Computed values

[mBJ] VInAsF6 in P3: largest spin moment on one atom = 2.776 μB